Task: estimate the r2SCAN+rVV10 result for TiAuB (space group P-3m1).
Answer: density of states within about 0.2 eV of the Fermi level 0.386 states/eV per atom

Task: estimate the hybrid DFT (HSE06) result for PtAl4Sn (space group P4/mmm) (in the PtAl4Ge lattice).
Answer: density of states within about 0.2 eV of the Fermi level 0.149 states/eV per atom